When H2O adsorbed on a full inhibitor layer of benzotriazole (bound by benzotriazole + OH* → C6H4N3* + H2O; 2.1 per nm²) on a-SiO2 with an OH site density of 4.1 sites/nm² (1.45 nm² cell, gas at 10 Pa) is calculated with transition-state theory on rev-vdW-DF2//r²SCAN+rVV10 (remark: r2SCAN+rVV10 missed its lab check on layers' densities and losses; one patch of a glass that a learned potential made; the slab has a lower form), the log10 of the equilibrium fractional coverage of the molecular (non-dissociated) precursor state at 250 °C, ignoring its reactions is -6.7. When RuO4 adsorbed on a full inhibitor layer of hexafluoroacetylacetone (enol) (bound by Hhfac → C5HO2F6* + ½ H2; 2.5 per nm²) on clean Ru(0001) surface (1.57 nm² cell, gas at 10 Pa) is calculated with transition-state theory on rev-vdW-DF2//r²SCAN+rVV10 (remark: not checked against measurements; it binds more strongly between the inhibitors; with estimated vibrations), the log10 of the equilibrium fractional coverage of the molecular (non-dissociated) precursor state at 250 °C, ignoring its reactions is -10.0.